Calculated properties

When Lu6MoSb2 (P-62m) (r2SCAN structure) is calculated with PBEsol + Boltzmann transport with a constant mean free path (remark: the same calculation in r2SCAN missed its lab check; without dispersion, so weakly bound layers or chains may lie too far apart; a component's sign depends on the scattering that is assumed; so anisotropic that a polycrystal's value can lie far from the mean), the ordinary weak-field Hall coefficient at 295 K (negative if electron-like) (field along a) is -32.3 ×10⁻¹⁰ m³/C, the ordinary weak-field Hall coefficient at 295 K (negative if electron-like) (field along c) is 32.3 ×10⁻¹⁰ m³/C and the ordinary weak-field Hall coefficient at 295 K (negative if electron-like) (averaged over directions) is -10.8 ×10⁻¹⁰ m³/C.
When LaNiGa intermetallic (P2<sub>1</sub>/c) (structure optimized with r2SCAN, axes chosen so that c > b > a) is calculated with LAK + Boltzmann transport with a constant mean free path (remark: the same calculation in r2SCAN missed its lab check), the ordinary weak-field Hall coefficient at 295 K (negative if electron-like) (averaged over directions) is 0.509 ×10⁻¹⁰ m³/C.